{"compound": "clean tungsten (110) surface", "system": "reaction Hf(NMe2)4 → C8H23HfN4* + H* (by C-H scission; Hf(NMe2)4 = tetrakis(dimethylamido)hafnium) at a full inhibitor layer of butylsilane (bound by SiH3(nBu) → SiC4H11* + ½ H2; 4.7 per nm²), surface cell area 1.48 nm², p = 10 Pa", "method": "transition-state theory on r²SCAN+rVV10", "remark": "not checked against measurements; with estimated vibrations", "Arrhenius parameter Ea for the rate constant from the adsorbed state at 250 °C [eV]": 2.45, "log10 of the prefactor of the reaction from the adsorbed state in s⁻¹ at 250 °C": 8.5, "log10(k/s⁻¹) from the adsorbed state at 250 °C": -15.1, "decadic logarithm of the reaction probability per incident molecule at 250 °C": -29.3}
{"compound": "amorphous SiO2 surface with an OH density of 4.1 nm⁻²", "system": "reaction [C8H18O3P]* + Ru(tmm)(CO)3 → [C8H18O3P]Ru(tmm)(CO)2* + CO (Ru(tmm)(CO)3 = tricarbonyl(trimethylenemethane)ruthenium) at a full inhibitor layer of octylphosphonic acid (bound by OctPO3H2 + OH* → PC8H18O3* + H2O; 4.1 per nm²), surface cell area 1.45 nm², p = 10 Pa", "method": "transition-state theory on r²SCAN+rVV10", "remark": "not checked against measurements; from a constrained structure, not a true saddle; one patch of a glass that a learned potential made; the slab has a lower form; with estimated vibrations", "Arrhenius parameter Ea for the rate constant from the adsorbed state at 250 °C [eV]": 4.36, "log10 of the prefactor of the reaction from the adsorbed state in s⁻¹ at 250 °C": 11.9, "log10(k/s⁻¹) from the adsorbed state at 250 °C": -30.1, "decadic logarithm of the reaction probability per incident molecule at 250 °C": -43.1}
{"compound": "bare Cu(110)", "system": "reaction RuO4 → RuO3* + O*, 1.08 nm² cell, gas at 10 Pa", "method": "transition-state theory on rev-vdW-DF2//r²SCAN+rVV10", "remark": "this method missed its lab check on sticking probabilities", "Arrhenius parameter Ea for the rate constant from the adsorbed state at 250 °C [eV]": 0.38, "log10(k/s⁻¹) from the adsorbed state at 250 °C": 9.2, "base-10 logarithm of the reverse rate coefficient in s⁻¹ at 250 °C": 6.2, "log10 of the forward rate per site in s⁻¹ at 250 °C, ignoring the reverse reaction": 4.3}
{"compound": "amorphous HfO2 surface with an OH density of 6.7 nm⁻²", "system": "reaction O-H* + HfCpCl3 → O-Hf(C5H5)Cl2* + HCl (HfCpCl3 = trichloro(cyclopentadienyl)hafnium) at a full inhibitor layer of acetylacetone (enol) (bound by Hacac + OH* → C5H7O2* + H2O; 3.3 per nm²), less one molecule per cell,, surface cell area 1.19 nm², p = 10 Pa", "method": "transition-state theory on rev-vdW-DF2//r²SCAN+rVV10", "remark": "not checked against measurements; from a constrained structure, not a true saddle; one patch of a glass that a learned potential made; the inhibitors move aside, over an unknown barrier; the true top may be higher; with estimated vibrations", "Arrhenius parameter Ea for the rate constant from the adsorbed state at 250 °C [eV]": 1.03, "log10(k/s⁻¹) from the adsorbed state at 250 °C": 1.2, "decadic logarithm of the reaction probability per incident molecule at 250 °C": -13.5}